Relaxed structures from a DFT study of interstitial O at the prismatic ⟨a⟩ edge dislocation in Zr (P63/mmc)

They can include metastable forms and reference structures, such as a clean host or a free molecule. Learned potentials proposed many of the starting structures, and made any amorphous part.

The defect in the dipole's cell (OZr648), relaxed in PBEsol with the first 422 atoms held:
649
Lattice="42.8226 0 0 1.4974 33.2304 0 0 0 10.2462" pbc="T T T"
Zr 32.232 1.549 0.002
Zr 25.672 1.623 0.001
Zr 28.947 1.563 0.002
Zr 35.514 1.585 0.002
Zr 22.397 1.718 0.001
Zr 38.797 1.658 0.001
Zr 19.105 1.843 0.001
Zr 42.098 1.768 0.001
Zr 2.595 1.905 0.001
Zr 5.899 1.98 0.001
Zr 9.207 1.999 0
Zr 12.515 1.992 0
Zr 15.815 1.95 0.001
Zr 27.325 4.314 0.002
Zr 30.59 4.271 0.002
Zr 33.858 4.281 0.002
Zr 37.131 4.336 0.002
Zr 24.057 4.397 0.002
Zr 40.414 4.427 0.001
Zr 20.778 4.509 0.001
Zr 0.894 4.551 0.001
Zr 17.471 4.646 0.001
Zr 4.231 4.682 0.001
Zr 7.544 4.727 0
Zr 10.853 4.735 0
Zr 14.162 4.714 0.001
Zr 28.981 7.032 0.002
Zr 32.212 7.011 0.002
Zr 35.45 7.041 0.002
Zr 25.745 7.098 0.002
Zr 38.702 7.116 0.001
Zr 22.488 7.199 0.002
Zr 41.988 7.227 0.001
Zr 19.185 7.325 0.002
Zr 2.51 7.369 0
Zr 5.886 7.537 -0.001
Zr 15.815 7.493 0.002
Zr 9.193 7.571 0
Zr 12.492 7.559 0
Zr 27.467 9.833 0.002
Zr 30.615 9.784 0.002
Zr 33.768 9.786 0.002
Zr 36.917 9.84 0.002
Zr 24.33 9.92 0.002
Zr 21.213 10.041 0.002
Zr 18.153 10.219 0.001
Zr 3.355 10.304 0
Zr 6.324 10.525 0
Zr 15.158 10.459 0
Zr 9.267 10.57 -0.001
Zr 12.204 10.558 0.001
Zr 29.077 12.608 0.002
Zr 32.178 12.577 0.002
Zr 25.98 12.685 0.002
Zr 22.896 12.801 0.002
Zr 19.847 12.976 0.001
Zr 16.818 13.181 0.001
Zr 7.727 13.33 0
Zr 10.751 13.344 0
Zr 13.777 13.309 0.001
Zr 27.572 15.465 0.002
Zr 24.507 15.57 0.001
Zr 21.46 15.733 0.001
Zr 18.414 15.911 0.001
Zr 15.351 16.044 0
Zr 12.281 16.124 0
Zr 26.093 18.335 0.001
Zr 23.054 18.491 0.001
Zr 19.999 18.65 0.001
Zr 16.923 18.771 0
Zr 10.747 18.906 0
Zr 13.839 18.861 0
Zr 27.659 21.09 0.001
Zr 24.653 21.218 0.001
Zr 21.606 21.376 0
Zr 18.519 21.497 0
Zr 12.302 21.647 0
Zr 15.416 21.59 0
Zr 26.25 23.966 0.001
Zr 23.232 24.093 0
Zr 20.145 24.205 0
Zr 17.028 24.303 0
Zr 13.888 24.37 0
Zr 25.383 26.79 0
Zr 28.746 26.793 0
Zr 22.065 26.892 0
Zr 18.805 26.991 0
Zr 12.341 27.111 0
Zr 15.57 27.069 0
Zr 27.112 29.431 0.001
Zr 30.425 29.421 0.002
Zr 23.828 29.511 0.001
Zr 20.538 29.638 0
Zr 17.263 29.738 0
Zr 10.717 29.817 0
Zr 13.992 29.8 0
Zr 28.782 32.109 0.001
Zr 32.086 32.084 0.002
Zr 25.501 32.178 0.001
Zr 22.217 32.285 0.001
Zr 18.929 32.405 0.001
Zr 5.774 32.464 0.001
Zr 9.064 32.509 0
Zr 12.359 32.514 0
Zr 15.648 32.483 0.001
Zr 27.29 0.741 2.563
Zr 30.582 0.717 2.563
Zr 33.878 0.727 2.563
Zr 24.01 0.812 2.562
Zr 20.722 0.927 2.562
Zr 0.959 1.019 2.562
Zr 17.437 1.04 2.562
Zr 4.252 1.104 2.562
Zr 7.548 1.144 2.562
Zr 10.858 1.146 2.562
Zr 14.158 1.115 2.562
Zr 28.945 3.427 2.563
Zr 32.221 3.416 2.563
Zr 35.497 3.45 2.563
Zr 25.674 3.481 2.563
Zr 38.778 3.525 2.563
Zr 22.4 3.577 2.563
Zr 42.074 3.641 2.563
Zr 19.111 3.702 2.562
Zr 2.565 3.772 2.562
Zr 5.868 3.815 2.562
Zr 9.192 3.811 2.562
Zr 12.52 3.81 2.562
Zr 15.829 3.793 2.562
Zr 30.59 6.118 2.563
Zr 33.822 6.127 2.563
Zr 24.126 6.227 2.563
Zr 27.36 6.154 2.563
Zr 37.06 6.177 2.563
Zr 20.871 6.325 2.563
Zr 40.314 6.259 2.563
Zr 0.78 6.364 2.562
Zr 4.149 6.444 2.561
Zr 7.514 6.436 2.561
Zr 10.855 6.436 2.562
Zr 14.204 6.439 2.563
Zr 17.565 6.43 2.563
Zr 32.183 8.837 2.564
Zr 25.886 8.916 2.563
Zr 29.029 8.854 2.564
Zr 35.339 8.866 2.564
Zr 38.481 8.937 2.563
Zr 22.765 9.011 2.563
Zr 41.598 9.038 2.562
Zr 19.672 9.122 2.563
Zr 1.852 9.156 2.561
Zr 7.788 9.242 2.561
Zr 10.742 9.245 2.56
Zr 13.693 9.245 2.559
Zr 4.849 9.253 2.56
Zr 16.643 9.253 2.563
Zr 27.494 11.63 2.563
Zr 30.61 11.58 2.564
Zr 33.733 11.583 2.563
Zr 24.39 11.719 2.563
Zr 21.299 11.835 2.563
Zr 18.245 11.991 2.562
Zr 6.252 12.135 2.561
Zr 9.245 12.12 2.561
Zr 12.247 12.128 2.562
Zr 15.234 12.129 2.562
Zr 25.983 14.445 2.563
Zr 29.068 14.361 2.563
Zr 22.905 14.56 2.562
Zr 19.847 14.716 2.562
Zr 16.806 14.877 2.562
Zr 10.741 14.984 2.562
Zr 13.764 14.97 2.562
Zr 27.554 17.172 2.563
Zr 24.488 17.296 2.563
Zr 21.44 17.472 2.562
Zr 18.396 17.64 2.562
Zr 12.265 17.821 2.561
Zr 15.333 17.754 2.562
Zr 26.08 20.024 2.562
Zr 23.052 20.226 2.562
Zr 20.008 20.408 2.561
Zr 16.929 20.532 2.562
Zr 13.832 20.615 2.561
Zr 27.732 22.744 2.562
Zr 24.744 22.982 2.562
Zr 21.695 23.168 2.561
Zr 18.584 23.295 2.561
Zr 12.303 23.443 2.561
Zr 15.45 23.387 2.561
Zr 27.134 25.717 2.561
Zr 23.76 25.888 2.561
Zr 20.449 26.014 2.561
Zr 17.187 26.119 2.561
Zr 10.718 26.221 2.562
Zr 13.95 26.192 2.561
Zr 28.781 28.512 2.563
Zr 25.473 28.568 2.562
Zr 22.161 28.705 2.562
Zr 18.88 28.819 2.561
Zr 15.611 28.906 2.561
Zr 9.079 28.956 2.562
Zr 12.346 28.957 2.561
Zr 30.427 31.237 2.563
Zr 27.125 31.271 2.563
Zr 23.836 31.37 2.562
Zr 20.542 31.496 2.562
Zr 17.265 31.596 2.562
Zr 7.425 31.656 2.562
Zr 10.708 31.683 2.562
Zr 13.991 31.662 2.562
Zr 32.232 1.549 5.125
Zr 25.672 1.623 5.125
Zr 28.947 1.563 5.125
Zr 35.515 1.585 5.125
Zr 22.397 1.718 5.124
Zr 38.797 1.658 5.125
Zr 19.105 1.843 5.124
Zr 42.098 1.768 5.124
Zr 2.595 1.905 5.124
Zr 5.899 1.98 5.124
Zr 9.207 1.999 5.123
Zr 12.515 1.992 5.123
Zr 15.815 1.95 5.124
Zr 27.325 4.314 5.125
Zr 30.59 4.271 5.125
Zr 33.857 4.28 5.125
Zr 37.131 4.336 5.125
Zr 24.057 4.397 5.125
Zr 40.414 4.427 5.124
Zr 20.778 4.509 5.124
Zr 0.894 4.551 5.124
Zr 17.471 4.646 5.124
Zr 4.231 4.682 5.124
Zr 7.544 4.728 5.123
Zr 10.853 4.735 5.123
Zr 14.162 4.714 5.124
Zr 28.981 7.032 5.125
Zr 32.212 7.011 5.125
Zr 35.45 7.041 5.125
Zr 25.745 7.098 5.125
Zr 38.702 7.116 5.125
Zr 22.489 7.199 5.125
Zr 41.988 7.227 5.124
Zr 19.185 7.325 5.125
Zr 2.51 7.369 5.123
Zr 5.886 7.537 5.122
Zr 15.815 7.493 5.125
Zr 9.193 7.571 5.123
Zr 12.492 7.559 5.123
Zr 27.467 9.833 5.125
Zr 30.615 9.784 5.125
Zr 33.768 9.786 5.125
Zr 36.917 9.84 5.125
Zr 24.33 9.92 5.125
Zr 21.213 10.041 5.125
Zr 18.153 10.219 5.124
Zr 3.355 10.304 5.123
Zr 6.324 10.525 5.123
Zr 15.158 10.459 5.123
Zr 9.267 10.57 5.123
Zr 12.204 10.558 5.124
Zr 29.077 12.608 5.125
Zr 32.178 12.577 5.125
Zr 25.98 12.685 5.125
Zr 22.896 12.801 5.125
Zr 19.847 12.975 5.125
Zr 16.818 13.181 5.124
Zr 7.727 13.33 5.123
Zr 10.75 13.344 5.123
Zr 13.776 13.309 5.124
Zr 27.572 15.465 5.125
Zr 24.507 15.57 5.124
Zr 21.46 15.733 5.124
Zr 18.414 15.911 5.124
Zr 15.351 16.044 5.124
Zr 12.281 16.124 5.123
Zr 26.093 18.335 5.124
Zr 23.054 18.491 5.124
Zr 19.999 18.65 5.124
Zr 16.923 18.771 5.124
Zr 10.747 18.906 5.123
Zr 13.839 18.861 5.123
Zr 27.658 21.09 5.124
Zr 24.653 21.218 5.124
Zr 21.606 21.376 5.123
Zr 18.519 21.497 5.123
Zr 12.302 21.647 5.123
Zr 15.416 21.59 5.123
Zr 26.25 23.966 5.124
Zr 23.232 24.093 5.123
Zr 20.145 24.205 5.123
Zr 17.028 24.303 5.123
Zr 13.888 24.37 5.123
Zr 25.383 26.79 5.123
Zr 28.746 26.793 5.123
Zr 22.065 26.892 5.123
Zr 18.805 26.991 5.123
Zr 12.341 27.111 5.123
Zr 15.57 27.069 5.123
Zr 27.111 29.431 5.124
Zr 30.425 29.421 5.125
Zr 23.828 29.511 5.124
Zr 20.538 29.638 5.123
Zr 17.263 29.738 5.123
Zr 10.717 29.817 5.123
Zr 13.992 29.8 5.123
Zr 28.782 32.109 5.125
Zr 32.086 32.084 5.125
Zr 25.501 32.178 5.124
Zr 22.217 32.285 5.124
Zr 18.929 32.405 5.124
Zr 5.774 32.464 5.124
Zr 9.064 32.509 5.124
Zr 12.359 32.514 5.123
Zr 15.648 32.483 5.124
Zr 27.29 0.741 7.686
Zr 30.582 0.717 7.686
Zr 33.878 0.727 7.686
Zr 24.01 0.812 7.685
Zr 20.722 0.927 7.685
Zr 0.959 1.019 7.685
Zr 17.437 1.04 7.685
Zr 4.252 1.104 7.685
Zr 7.547 1.144 7.685
Zr 10.857 1.146 7.685
Zr 14.158 1.115 7.685
Zr 28.945 3.427 7.686
Zr 32.221 3.416 7.686
Zr 35.497 3.45 7.686
Zr 25.674 3.481 7.686
Zr 38.778 3.526 7.686
Zr 22.4 3.577 7.686
Zr 42.074 3.641 7.686
Zr 19.111 3.702 7.685
Zr 2.565 3.772 7.686
Zr 5.868 3.815 7.685
Zr 9.192 3.811 7.685
Zr 12.52 3.81 7.685
Zr 15.829 3.793 7.685
Zr 30.59 6.118 7.686
Zr 33.822 6.127 7.686
Zr 24.126 6.227 7.686
Zr 27.36 6.154 7.686
Zr 37.06 6.177 7.686
Zr 20.871 6.325 7.686
Zr 40.314 6.259 7.686
Zr 0.78 6.364 7.685
Zr 4.149 6.444 7.684
Zr 7.513 6.436 7.684
Zr 10.855 6.436 7.685
Zr 14.203 6.439 7.686
Zr 17.565 6.43 7.686
Zr 32.183 8.837 7.687
Zr 25.886 8.916 7.686
Zr 29.029 8.854 7.687
Zr 35.339 8.866 7.687
Zr 38.481 8.937 7.686
Zr 22.765 9.011 7.686
Zr 41.598 9.038 7.685
Zr 19.672 9.122 7.686
Zr 1.852 9.156 7.684
Zr 7.788 9.242 7.684
Zr 10.742 9.245 7.683
Zr 13.693 9.245 7.682
Zr 4.849 9.253 7.683
Zr 16.643 9.253 7.686
Zr 27.495 11.63 7.686
Zr 30.61 11.58 7.687
Zr 33.733 11.583 7.687
Zr 24.39 11.719 7.686
Zr 21.299 11.835 7.686
Zr 18.245 11.991 7.685
Zr 6.252 12.135 7.684
Zr 9.245 12.12 7.684
Zr 12.247 12.129 7.685
Zr 15.234 12.129 7.685
Zr 25.983 14.445 7.686
Zr 29.068 14.36 7.687
Zr 22.905 14.56 7.686
Zr 19.847 14.716 7.685
Zr 16.806 14.877 7.685
Zr 10.741 14.984 7.685
Zr 13.764 14.969 7.685
Zr 27.554 17.172 7.686
Zr 24.488 17.296 7.686
Zr 21.44 17.472 7.685
Zr 18.396 17.64 7.685
Zr 12.265 17.821 7.684
Zr 15.333 17.754 7.685
Zr 26.08 20.024 7.685
Zr 23.052 20.226 7.685
Zr 20.008 20.408 7.684
Zr 16.929 20.532 7.684
Zr 13.832 20.615 7.684
Zr 27.732 22.744 7.686
Zr 24.745 22.982 7.685
Zr 21.695 23.168 7.684
Zr 18.584 23.295 7.684
Zr 12.303 23.443 7.684
Zr 15.45 23.387 7.684
Zr 27.134 25.717 7.684
Zr 23.76 25.888 7.684
Zr 20.449 26.014 7.684
Zr 17.187 26.119 7.684
Zr 10.719 26.221 7.684
Zr 13.95 26.192 7.684
Zr 28.781 28.512 7.686
Zr 25.473 28.568 7.685
Zr 22.161 28.705 7.685
Zr 18.88 28.819 7.685
Zr 15.611 28.906 7.684
Zr 9.079 28.956 7.684
Zr 12.346 28.957 7.685
Zr 30.427 31.237 7.686
Zr 27.125 31.271 7.686
Zr 23.836 31.37 7.685
Zr 20.542 31.496 7.685
Zr 17.265 31.596 7.685
Zr 7.425 31.656 7.685
Zr 10.708 31.683 7.685
Zr 13.991 31.662 7.685
Zr 40.05 9.937 0.001
Zr 43.151 10.082 0
Zr 35.278 12.609 0.001
Zr 38.372 12.696 0
Zr 4.688 13.235 -0.001
Zr 30.637 15.403 0.001
Zr 9.221 16.134 0
Zr 29.134 18.254 0.001
Zr 7.656 18.878 0
Zr 9.183 21.654 0.001
Zr 29.187 23.989 0.002
Zr 32.13 23.988 0.005
Zr 37.993 23.989 0.008
Zr 41.038 24.086 0.036
Zr 1.326 24.237 -0.001
Zr 4.445 24.313 0.003
Zr 7.583 24.374 0.004
Zr 10.736 24.396 0
Zr 32.098 26.796 0.002
Zr 35.454 26.793 0.008
Zr 42.187 26.906 0.002
Zr 2.642 26.999 0.009
Zr 5.881 27.069 0.002
Zr 9.112 27.11 0.001
Zr 33.76 29.419 0.003
Zr 37.085 29.416 0.003
Zr 40.384 29.48 0.005
Zr 43.702 29.622 0.004
Zr 4.171 29.729 0.005
Zr 7.445 29.792 0.001
Zr 35.398 32.09 0.002
Zr 38.689 32.141 0.004
Zr 41.985 32.235 0.003
Zr 2.482 32.371 0.003
O 41.107 22.201 1.289
Zr 41.231 20.3 2.515
Zr 37.166 0.782 2.563
Zr 40.464 0.887 2.563
Zr 36.851 11.641 2.561
Zr 39.956 11.738 2.56
Zr 43.041 11.869 2.559
Zr 3.255 12.032 2.56
Zr 32.159 14.322 2.562
Zr 35.253 14.361 2.559
Zr 38.34 14.458 2.561
Zr 41.417 14.578 2.556
Zr 1.647 14.756 2.559
Zr 4.686 14.908 2.558
Zr 7.722 14.976 2.561
Zr 30.619 17.098 2.562
Zr 33.677 17.096 2.56
Zr 36.742 17.174 2.555
Zr 39.81 17.313 2.567
Zr 42.862 17.496 2.565
Zr 3.088 17.666 2.557
Zr 6.15 17.775 2.562
Zr 9.211 17.828 2.562
Zr 29.119 19.91 2.561
Zr 32.137 19.883 2.56
Zr 35.155 19.903 2.562
Zr 38.193 20.021 2.559
Zr 1.467 20.41 2.569
Zr 4.546 20.549 2.562
Zr 7.636 20.631 2.56
Zr 10.734 20.654 2.562
Zr 30.674 22.665 2.56
Zr 33.597 22.66 2.567
Zr 36.518 22.734 2.563
Zr 39.495 23.008 2.595
Zr 42.6 23.179 2.6
Zr 2.878 23.326 2.573
Zr 6.002 23.403 2.567
Zr 9.152 23.449 2.563
Zr 30.45 25.668 2.563
Zr 33.754 25.663 2.565
Zr 37.073 25.71 2.588
Zr 40.48 25.917 2.58
Zr 43.806 26.037 2.582
Zr 4.251 26.135 2.569
Zr 7.488 26.2 2.564
Zr 32.093 28.497 2.563
Zr 35.406 28.509 2.567
Zr 38.721 28.568 2.565
Zr 42.063 28.716 2.57
Zr 2.537 28.829 2.569
Zr 5.813 28.909 2.565
Zr 33.738 31.236 2.563
Zr 37.045 31.259 2.564
Zr 40.35 31.351 2.565
Zr 43.673 31.492 2.565
Zr 4.146 31.592 2.564
Zr 40.05 9.936 5.123
Zr 43.151 10.081 5.122
Zr 35.277 12.608 5.123
Zr 38.372 12.694 5.122
Zr 41.446 12.828 5.12
Zr 1.659 13.035 5.121
Zr 4.688 13.234 5.122
Zr 30.637 15.404 5.124
Zr 33.692 15.403 5.122
Zr 36.753 15.467 5.119
Zr 39.819 15.586 5.121
Zr 42.857 15.767 5.12
Zr 3.089 15.948 5.119
Zr 6.155 16.073 5.122
Zr 9.22 16.135 5.123
Zr 32.154 18.246 5.121
Zr 29.134 18.254 5.123
Zr 35.172 18.259 5.119
Zr 38.209 18.334 5.114
Zr 41.249 18.509 5.11
Zr 1.486 18.66 5.121
Zr 4.563 18.796 5.119
Zr 7.654 18.881 5.122
Zr 30.642 21.104 5.121
Zr 33.64 21.11 5.125
Zr 36.63 21.109 5.112
Zr 39.64 21.225 5.099
Zr 42.683 21.385 5.109
Zr 2.956 21.52 5.113
Zr 6.065 21.605 5.123
Zr 9.182 21.653 5.124
Zr 29.188 23.989 5.124
Zr 32.133 23.99 5.126
Zr 35.08 23.994 5.134
Zr 41.038 24.119 5.14
Zr 4.438 24.314 5.134
Zr 7.581 24.375 5.125
Zr 10.736 24.396 5.124
Zr 32.095 26.798 5.125
Zr 35.439 26.798 5.131
Zr 38.817 26.785 5.123
Zr 42.182 26.897 5.133
Zr 2.64 26.998 5.132
Zr 5.881 27.068 5.131
Zr 9.112 27.11 5.125
Zr 33.756 29.422 5.124
Zr 37.083 29.418 5.127
Zr 40.383 29.476 5.126
Zr 43.704 29.62 5.129
Zr 4.17 29.728 5.127
Zr 7.445 29.793 5.125
Zr 35.397 32.091 5.125
Zr 38.69 32.14 5.125
Zr 41.985 32.232 5.126
Zr 2.482 32.37 5.126
Zr 38.005 23.976 5.179
Zr 1.323 24.224 5.151
Zr 37.165 0.783 7.686
Zr 40.464 0.888 7.686
Zr 36.85 11.64 7.685
Zr 39.956 11.737 7.683
Zr 43.042 11.868 7.682
Zr 3.256 12.031 7.684
Zr 32.159 14.322 7.686
Zr 35.252 14.361 7.685
Zr 38.339 14.453 7.682
Zr 41.418 14.576 7.68
Zr 1.649 14.752 7.681
Zr 4.686 14.908 7.684
Zr 7.723 14.975 7.685
Zr 30.619 17.098 7.684
Zr 33.676 17.097 7.68
Zr 36.746 17.172 7.679
Zr 39.813 17.302 7.685
Zr 42.858 17.491 7.683
Zr 3.088 17.662 7.681
Zr 6.151 17.774 7.681
Zr 9.211 17.828 7.684
Zr 29.119 19.909 7.684
Zr 32.14 19.882 7.683
Zr 35.16 19.906 7.675
Zr 38.2 20.015 7.659
Zr 41.232 20.222 7.676
Zr 1.469 20.416 7.663
Zr 4.542 20.549 7.677
Zr 7.636 20.629 7.685
Zr 10.733 20.654 7.685
Zr 30.673 22.665 7.681
Zr 33.6 22.663 7.687
Zr 36.55 22.721 7.694
Zr 39.535 22.997 7.698
Zr 42.568 23.197 7.707
Zr 2.863 23.298 7.698
Zr 6.004 23.401 7.687
Zr 9.152 23.449 7.685
Zr 30.449 25.669 7.686
Zr 33.744 25.672 7.69
Zr 37.065 25.717 7.703
Zr 40.456 25.915 7.688
Zr 43.79 26.043 7.697
Zr 4.233 26.129 7.693
Zr 7.486 26.197 7.688
Zr 32.088 28.499 7.687
Zr 35.399 28.514 7.69
Zr 38.719 28.567 7.688
Zr 42.057 28.722 7.691
Zr 2.534 28.831 7.691
Zr 5.809 28.909 7.688
Zr 33.735 31.236 7.687
Zr 37.044 31.261 7.688
Zr 40.346 31.352 7.687
Zr 43.673 31.494 7.688
Zr 4.145 31.592 7.687
Zr 41.447 12.828 10.243
Zr 1.659 13.037 10.245
Zr 33.691 15.404 10.245
Zr 36.756 15.472 10.241
Zr 39.817 15.584 10.245
Zr 42.859 15.767 10.242
Zr 3.085 15.955 10.242
Zr 6.155 16.075 10.245
Zr 32.151 18.243 10.245
Zr 35.164 18.252 10.24
Zr 38.208 18.348 10.228
Zr 41.246 18.497 10.239
Zr 1.489 18.677 10.232
Zr 4.572 18.794 10.241
Zr 30.641 21.106 10.243
Zr 33.639 21.107 10.243
Zr 36.606 21.079 10.236
Zr 39.608 21.252 10.209
Zr 42.715 21.406 10.207
Zr 2.971 21.501 10.238
Zr 6.064 21.603 10.244
Zr 35.072 23.996 10.234
Zr 38.836 26.783 10.245
